bixbyite In2O3 in Ia-3, #206, complex of a Hf dopant on an In site and the O self-interstitial, charge -1, C1 symmetry, local vibrational mode: the 4th highest of 5, mostly of atoms other than the defect's O by r2SCAN meta-GGA (remark: its lab check passed, but had no case like this; may lie within the host's longitudinal optical band) => isotopic shift in harmonic frequency when the defect's ¹⁶O is replaced by ¹⁸O -2.7 cm⁻¹
cubic InP in F-43m, #216, complex of P on the In site and the H interstitial, charge +1, C3v symmetry, local vibrational mode: the highest of 9 found about its light atoms, mainly a stretch of P-H by r2SCAN meta-GGA (remark: further local modes may be missing) => Δω_harm (H→D at the defect) -660.5 cm⁻¹, H/D wavenumber ratio in the harmonic approximation on deuteration of the defect 1.394
wurtzite GaN in P63mc, #186, complex of a F dopant on a N site and a Li dopant on a Ga site, charge 0, Cs symmetry, local vibrational mode: the 3rd highest of 6, mostly of atoms other than the defect's Li and F, in a phonon gap by r2SCAN meta-GGA (remark: its lab check passed, but had no case like this) => isotope shift Δω of the harmonic mode frequency for the ⁶Li defect relative to the ⁷Li defect 1.5 cm⁻¹
4H-SiC in P63mc, #186, complex of a Be dopant on a Si site and the O interstitial, 4H polytype, charge 0, Cs symmetry, local vibrational mode: the highest of 2, shared by the defect's Be and O by r2SCAN meta-GGA => isotopic shift in harmonic frequency when the defect's ¹⁶O is replaced by ¹⁸O -19.4 cm⁻¹, Δν_harm (¹²C→¹³C, one C at 1.71 Å from defect Be) -0.9 cm⁻¹